Simulation summary

low-density amorphous InGaZnO$_4$ (5.24 g/cm³), O atom (bonded to 2 In, 1 Ga and 1 Zn at 1.91 to 2.25 Å), undefected host, quenched structure no. 6 | HSE06 on r2SCAN geometries (remark: such values missed their lab check; a learned potential made the glass) | quadrupole coupling C_Q of ¹⁷O 2.58 MHz